Simulation summary

compound & case & functional & remark & energy change on adsorption of the intact reactant (negative if bound) [eV] & reaction energy ΔE$_{r}$ (free reactants → free products) [eV] & ΔE (separated reactants → adsorbed products) [eV] & desorption energy E$_{des}$ of the volatile product [eV] \\
\hline
α-quartz SiO2(10-10) with 7.6 vicinal silanols per nm² & etch step (*O)SiF3 + HCl(g) → *OH + SiClF3(g) (HCl breaking the last Si-O back bond; once the site has reacted with 2 HF), 1.31 nm² cell & HSE06-D3(BJ)//r2SCAN+rVV10 with a CCSD(T) cluster correction & not checked against measurements & -0.38 & 0.39 & 0.10 & 0.28 \\